Computed values

LDA predicts that Hf substituting for Cd in CdAs2 [I4122] (1 in 8) (remark: doubtful: it includes the strain energy of another functional's geometry) has a ΔE_sub of 0.60 eV.
PBEsol+DMFT predicts that Ca2Co4Ge3P [P4mm] has a largest paramagnetic-state d-shell local moment at long times of 0.261 μB and a maximum equal-time d-shell moment of 1.395 μB.
HSE06 gives the (11-20) surface plane of AlB2-type ScZn2 (4.3 Å thick layer) (remark: doubtful: it includes the strain energy of another functional's geometry) a specific surface energy of 1.40 J m⁻².
N12 gives Au7Cd2Ag [Cm] a mean atomic volume of 17.7 Å^3/atom.
HSE06+D3(BJ) gives V substituting for Ti in HfTiSe4 [P2/m] (1 in 4) a M_tot per cell of 1.714 μB and a largest on-site spin moment of 1.836 μB.
PBEsol predicts that a Sb-on-As substitution (8-fold site) in Ta2As3P [C2/m] (1/18 substitution) has a D(E) averaged from about 0.4 eV below to about 0.4 eV above EF of 0.150 states/eV per atom.
PBEsol gives the neutral Ge vacancy (next to 3 Ge, 5 Mo and 2 Si) in Mo3Ge4Si2 [C2/m] (27-atom host supercell) a D(E) averaged from about 0.4 eV below to about 0.4 eV above EF of 0.411 states/eV per atom.
r²SCAN gives a neutral In vacancy (site 5 of 8) in In8P3As5 [R3m] (48-atom cell, from the pure elements) a ΔEf of 4.03 eV.
PBEsol predicts that neutral antisite Hg on the Si sublattice in Cu2HgSiSe2Te2 [Fmm2] (32-atom host supercell) has a D(E) averaged from about 0.4 eV below to about 0.4 eV above EF of 0.317 states/eV per atom.
PBEsol gives CuAgAl2S3Te [P1] a hole effective mass mh* harmonically averaged over directions of 0.448 m0, an isotropic shear modulus μ (Hill approximation) of 25.31 GPa, a Hill-averaged Young's modulus of 67.81 GPa, a frequency of the highest optical mode at Γ in the computed cell of 424.7 1/cm, an enthalpy of mixing ΔH_mix from the C2 end members Cu2Al2S3Te and Ag2Al2S3Te of 8.310 meV/atom and a Poisson's ratio (Voigt–Reuss–Hill average) of 0.340.
r²SCAN gives V substituting for Si in A15 Mo3Si [Pm-3n] (1 in 8) a cell parameter a of 4.896 Å, a ⟨d⟩ from the doped site to its 12 NNs of 2.750 Å and a change in average atomic volume of 0.652 %.
LDA predicts that a Sb-on-Ge substitution (next to 1 Ge and 3 P) in Ge3AsP2 [C2/m] (1/18 substitution) has a computed HOMO-LUMO energy gap ΔEHL of 0.000 eV.
r2SCAN+D3(BJ) predicts that an atomically thin sheet of Te2SeO7 [Pmn21] (2L) has a hole effective mass mh* harmonically averaged over directions of 1.342 m0.
r2SCAN+SOC gives a Cd-on-Zn substitution in Zr3IrRhAuZn3 [P3] (1/9 substitution) a D(E) averaged from about 0.4 eV below to about 0.4 eV above EF of 0.575 states/eV per atom.
PBE0 gives neutral antisite S on the B sublattice in SrYBS4 [P21/m] (28-atom host supercell) (remark: doubtful) a computed maximum gap around the Fermi energy of 1.904 eV.
PET-OMat-S (machine-learned potential) predicts that a Se-on-N substitution (site 3 of 3) in alpha-phosphorus(V) nitride [C2/c] (1/30 substitution) has a ΔE_sub of 3.28 eV.